First-principles data

CaCu6Sb4 [P-6] was studied in r²SCAN, where its real part of the dielectric function at 633 nm equals -2.0 and its ε″(633 nm) equals 20.

NpGa2InI6 [R3, No. 146] was studied in r²SCAN+U, where its calculated min. direct gap equals 2.06 eV and its calculated electronic band gap Eg with SOC included equals 2.10 eV.

BiZr3 [P21/m, No. 11] was studied in r²SCAN, where its per-atom electron population of the occupied Zr(4d) states equals 3.1, its occupied Zr 4d band centre relative to EF equals -1.35 eV, its per-atom electron population of the occupied Bi(6s) states equals 1.6, its occupied Bi 6s band centre relative to EF equals -11.51 eV, its per-atom electron population of the occupied Bi(6p) states equals 3.6 and its occupied Bi 6p band centre relative to EF equals -3.26 eV.

Within r²SCAN, Sn9In2Sr3 [Immm, No. 71] is found to have a real part of the dielectric function at 633 nm of -12 and an ε″(633 nm) of 27.

V2Te2O7F2 [P-1] was studied in r²SCAN+U+rVV10, where its band-gap shift per unit pressure equals -50.7 meV/GPa, its calculated slope of Eg versus the natural logarithm of volume equals 2.20 eV, its calculated V(∂Eg^dir/∂V) equals 2.04 eV, its d(log moment)/d(log volume) equals 0.20 and its bulk modulus (K) equals 43.4 GPa.

Within r²SCAN+U, 12R-Mn3CeBa4O12 is found to have a NN Mn–O separation of 1.86 Å, a NN Ce–O separation of 2.21 Å and a NN Ba–O separation of 2.82 Å.

RbLaCuO3 [C2/m] was studied in r²SCAN, where its mean local plus induced spin moment per Cu atom equals 0.57 μB.

Within r²SCAN, LiRbP2O6 [Fdd2, No. 43] is found to have a NN P–O separation of 1.48 Å, a NN Li–O separation of 1.88 Å and a NN Rb–O separation of 2.82 Å.

Sc4ZrN5 [Immm] was studied in r²SCAN, where its average Bader charge of Sc equals 1.84 e, its average Bader charge of Zr equals 2.18 e and its average Bader charge of N equals -1.91 e.

FeLi6Br8 [I4/mmm, No. 139] was studied in r²SCAN+U, where its Vzz(Fe) equals 20.3 ×10²¹ V/m² and its iron electric field gradient (EFG) asymmetry parameter equals 0.05.

Within r²SCAN shifted to the HSE06 gap, InSeO4F [C2/m, No. 12] is found to have a principal index of refraction at λ = 589 nm with vibration direction 15° from c of 1.67, a nb(589 nm) of 1.69 and a real part of the refractive index at 589 nm with the electric field 43° off the a axis of 1.71.

Within r²SCAN+rVV10, Cs5BiO4F2 [Amm2] is found to have a calculated min. direct gap of 2.55 eV and a calculated electronic band gap Eg with SOC included of 2.57 eV.